Task: estimate the r2SCAN+rVV10 result for EtOH adsorbed on AlN(0001), with three F for every four top Al atoms (coverage 1.00 per nm², intact) (remark: the slab has an unscreened polarization field; a bond of the surface opens).
Answer: adsorption-induced deformation energy of the surface 0.45 eV, adsorbate contribution to the deformation energy 0.11 eV, interaction term of the adsorption energy, with adsorbate and surface in their deformed geometries -3.18 eV and E_ads,nl (nonlocal dispersion part of the adsorption energy) -0.23 eV

Task: estimate the r2SCAN+rVV10 result for WF6/α-cristobalite SiO2(101) with 4.9 Si–H nm⁻² (coverage 0.61 per nm², intact).
Answer: adsorption-induced deformation energy of the surface 0.00 eV, adsorbate contribution to the deformation energy 0.00 eV, interaction term of the adsorption energy, with adsorbate and surface in their deformed geometries -0.28 eV and E_ads,nl (nonlocal dispersion part of the adsorption energy) -0.20 eV

Task: estimate the r2SCAN+rVV10 result for SiMe2(NMe2)2 adsorbed on 4H-SiC(0001), with one H on each top Si atom (coverage 1.02 per nm², intact).
Answer: adsorption-induced deformation energy of the surface 0.00 eV, adsorbate contribution to the deformation energy 0.02 eV, interaction term of the adsorption energy, with adsorbate and surface in their deformed geometries -0.41 eV and E_ads,nl (nonlocal dispersion part of the adsorption energy) -0.37 eV

Q: What does r2SCAN+rVV10 give for WCl6 adsorbed on Si(100)-(2×1), with one OH and one H on each dimer, and every OH on the same side of the row (coverage 0.85 per nm², intact) (remark: the gap nearly closes, so it's sensitive to the cell and method; the surface is metastable, as it has a lower form; at best metastable, as a reacted form is lower in r2SCAN+rVV10)?
A: The adsorption-induced deformation energy of the surface is 0.25 eV, the adsorbate contribution to the deformation energy is 0.14 eV, the interaction term of the adsorption energy, with adsorbate and surface in their deformed geometries is -1.17 eV and the E_ads,nl (nonlocal dispersion part of the adsorption energy) is -0.46 eV.

Q: What does r2SCAN+rVV10 give for ethanol on the clean Cu(110) surface (coverage 0.93 per nm², intact)?
A: The adsorption-induced deformation energy of the surface is 0.02 eV, the adsorbate contribution to the deformation energy is 0.02 eV, the interaction term of the adsorption energy, with adsorbate and surface in their deformed geometries is -0.91 eV and the E_ads,nl (nonlocal dispersion part of the adsorption energy) is -0.27 eV.

Q: What does r2SCAN+rVV10 give for Ta(NMe2)5 adsorbed on hydroxylated wurtzite ZnO(0001), with 5.6 bridging OH per nm² (coverage 0.92 per nm², intact) (remark: the slab has an unscreened polarization field; a bond of the surface opens)?
A: The adsorption-induced deformation energy of the surface is 1.75 eV, the adsorbate contribution to the deformation energy is 2.20 eV, the interaction term of the adsorption energy, with adsorbate and surface in their deformed geometries is -6.16 eV and the E_ads,nl (nonlocal dispersion part of the adsorption energy) is -1.09 eV.

Q: What does r2SCAN+rVV10 give for CF2 on a GaN(10-10) slab terminated by one NH2 per top Ga atom and one H per top N atom (coverage 1.01 per nm², intact) (remark: at best metastable, as a reacted form is lower in r2SCAN+rVV10)?
A: The adsorption-induced deformation energy of the surface is 0.81 eV, the adsorbate contribution to the deformation energy is 0.41 eV, the interaction term of the adsorption energy, with adsorbate and surface in their deformed geometries is -2.44 eV, the E_ads,nl (nonlocal dispersion part of the adsorption energy) is -0.19 eV, the ΔZPVE upon adsorption is 0.08 eV and the highest harmonic vibrational frequency of the adsorbate is 1109 cm^-1.

Q: What does r2SCAN+rVV10 give for atomic N adsorbed on bare tetragonal SrTiO3(001), TiO2-ended (coverage 0.83 per nm²) (remark: the real surface's reconstruction is left out; a bond of the surface opens)?
A: The adsorption-induced deformation energy of the surface is 2.76 eV, the interaction term of the adsorption energy, with adsorbate and surface in their deformed geometries is -5.22 eV, the E_ads,nl (nonlocal dispersion part of the adsorption energy) is -0.09 eV, the ΔZPVE upon adsorption is 0.10 eV and the highest harmonic vibrational frequency of the adsorbate is 1240 cm^-1.

Task: estimate the r2SCAN+rVV10 result for CH4 adsorbate on a clean amorphous Al2O3 substrate (coverage 0.90 per nm², intact) (remark: one small patch, and a learned potential made the glass).
Answer: adsorption-induced deformation energy of the surface 0.05 eV, adsorbate contribution to the deformation energy 0.02 eV, interaction term of the adsorption energy, with adsorbate and surface in their deformed geometries -0.35 eV, E_ads,nl (nonlocal dispersion part of the adsorption energy) -0.10 eV, ΔZPVE upon adsorption 0.04 eV and highest harmonic vibrational frequency of the adsorbate 3160 cm^-1

Task: estimate the r2SCAN+rVV10 result for O2 adsorbed on bare rutile GeO2(110) (coverage 0.93 per nm², intact).
Answer: adsorption-induced deformation energy of the surface 0.01 eV, adsorbate contribution to the deformation energy 0.00 eV, interaction term of the adsorption energy, with adsorbate and surface in their deformed geometries -0.29 eV, E_ads,nl (nonlocal dispersion part of the adsorption energy) -0.14 eV, ΔZPVE upon adsorption 0.02 eV and highest harmonic vibrational frequency of the adsorbate 1618 cm^-1

Task: estimate the r2SCAN+rVV10 result for WF6 adsorbed on bare GaP(110) (coverage 0.80 per nm², intact).
Answer: adsorption-induced deformation energy of the surface 0.29 eV, adsorbate contribution to the deformation energy 1.55 eV, interaction term of the adsorption energy, with adsorbate and surface in their deformed geometries -2.60 eV and E_ads,nl (nonlocal dispersion part of the adsorption energy) -0.37 eV

Q: What does r2SCAN+rVV10 give for atomic N adsorbed on graphite(0001) (coverage 0.77 per nm²)?
A: The adsorption-induced deformation energy of the surface is 1.00 eV, the interaction term of the adsorption energy, with adsorbate and surface in their deformed geometries is -1.39 eV, the E_ads,nl (nonlocal dispersion part of the adsorption energy) is -0.07 eV, the ΔZPVE upon adsorption is 0.10 eV and the highest harmonic vibrational frequency of the adsorbate is 1264 cm^-1.

Task: estimate the r2SCAN+rVV10 result for Hf(NMe2)4 adsorbed on TiN(111), with a full layer of F in the places of the next N (coverage 1.08 per nm², intact) (remark: an idealized termination).
Answer: adsorption-induced deformation energy of the surface 0.01 eV, adsorbate contribution to the deformation energy 0.18 eV, interaction term of the adsorption energy, with adsorbate and surface in their deformed geometries -0.85 eV and E_ads,nl (nonlocal dispersion part of the adsorption energy) -0.75 eV

Task: estimate the r2SCAN+rVV10 result for adsorbed Cl2 on an unsupported WSe2 monolayer (coverage 0.66 per nm², intact).
Answer: adsorption-induced deformation energy of the surface 0.01 eV, adsorbate contribution to the deformation energy 0.04 eV, interaction term of the adsorption energy, with adsorbate and surface in their deformed geometries -0.34 eV, E_ads,nl (nonlocal dispersion part of the adsorption energy) -0.13 eV, ΔZPVE upon adsorption 0.01 eV and highest harmonic vibrational frequency of the adsorbate 421 cm^-1